α-cristobalite SiO2(101) with 4.9 single Si-OH groups per nm², reaction O-Ta(NMe2)4* + H → O-Ta(NMe2)3* + HNMe2 (ligand's removal by a hydrogen atom; following O-H* + Ta(NMe2)5 → O-Ta(NMe2)4* + HNMe2; the grafted Ta is bonded to one O of the surface), surface supercell of 1.63 nm² / RPBE//r2SCAN+rVV10 (remark: not checked against measurements; an electron probably moves on adsorption; the surface has already gained unpaired spins) / energy barrier measured from the adsorbed state: 0.36 eV